Calculated properties

Sn in siliceous CHA zeolite containing 3 Ge; the DFT code (rVV10); binding of H2O: 79.4 kJ/mol; density: 1.92 g/cm³; largest sphere that passes: 3.6 Å